Computed values

Calculations on In₅NSb₄ in I4̄ with optPBE-vdW yield an average volume per atom of 31.4 A^3/atom.